DFT results

With r²SCAN+SOC, we obtain for monoclinic Cu3AsTe2Se2 in No. 5 (uniaxial [001] strain of +1%) a density of states within about 0.2 eV of the Fermi level of 0.281 states/eV per atom.
Calculations on rhombohedral AuSiAs in No. 160 with PBEsol yield a hole mass (harmonic mean over directions) of 0.249 m_e, a shear modulus (Hill average) of 31.53 GPa, a Young's modulus (Hill average) of 82.47 GPa, an elastic constant C11 of 103.0 GPa and an elastic constant C12 of 23.70 GPa.